Computed values

At the r²SCAN+rVV10 with HSE06 band edges level, a film of cubic ScPt3(100) on cubic AlSb(100) (remark: this method failed a lab check: a barrier's change between two metals on one substrate) shows a Schottky barrier Φn of 1.31 eV and a Schottky barrier Φp of 0.245 eV.
At the r²SCAN+rVV10 with HSE06 band edges level, a film of hexagonal LaGa2(0001) on rhombohedral ZnGeO3(0001) (remark: this method failed a lab check: a barrier's change between two metals on one substrate) shows a Schottky barrier Φn of -0.158 eV and a Schottky barrier Φp of 4.62 eV.